According to r2SCAN+rVV10, R-3m B6As(10-11) on Fm-3m RbI(100) has a work of separation of 0.49 J m-2, a minimum distance across the interface d_min of 2.27 Å and an interface dipole potential of 1.96 eV.
According to r2SCAN, zirconium digermanide on Cd₂SeTe(001) has an interface energy per unit area of 0.14 J m-2.
According to r2SCAN+rVV10 with HSE06 band edges, cubic indium antimonide (110) on top of Th3P4-type Th₃Sb₄(110) has a valence band offset of the film with respect to the substrate of -0.02 eV and a conduction band offset of the film with respect to the substrate of -0.07 eV.
According to r2SCAN+rVV10 with HSE06 band edges, P21/c Sr2B2O5(100) on R-3m B6As(01-12) has a valence band offset of the film with respect to the substrate of -3.32 eV and a conduction band offset of the film with respect to the substrate of -0.55 eV.
According to a dielectric-dependent hybrid + SOC, the lead titanate/Y0.5La0.5ScO3 heterojunction, coherently strained to (001)-oriented Y0.5La0.5ScO3 has a valence band offset of the first layer with respect to the second layer of 1.126 eV, a computed band gap Eg of the first layer of 2.358 eV and a computed band gap Eg of the second layer of 6.313 eV.
According to r2SCAN with hybrid band edges, amorphous MgO on monolayer WSe2 (remark: a learned potential made the glass; this method failed its lab check) has a conduction band discontinuity (insulator relative to the semiconductor) of 2.103 eV and a valence band discontinuity (hole barrier) of 1.795 eV.
At the HSE06 + SOC level, the In₀.₀₆₂₅Al₀.₃₇₅Ga₀.₅₆₂₅P/Al₀.₆₂₅Ga₀.₃₇₅As₀.₇₅P₀.₂₅ heterojunction, coherently strained to (001)-oriented GaAs shows a conduction band offset of the second layer with respect to the first layer of 0.179 eV, a valence band offset of the first layer with respect to the second layer of -0.094 eV, a computed band gap Eg of the first layer of 1.829 eV and a computed band gap Eg of the second layer of 1.914 eV.
According to r2SCAN with HSE06 band edges, Zr₅Si₃ on beryllium telluride (110) (remark: this method failed a lab check: a barrier's change between two contacts on one III–V crystal; this method failed a lab check: a barrier's change between two nitrides or other such compounds on Si or Ge) has an n-SBH of 1.31 eV and a p-SBH of 1.09 eV.